Calculated properties

[r2SCAN+rVV10] trigonal MoHg2P2S2 (#156): volume = 21.1 Å³ per atom
[r²SCAN] orthorhombic ThRhH5 (#26): net magnetic moment = 0.00 μB per atom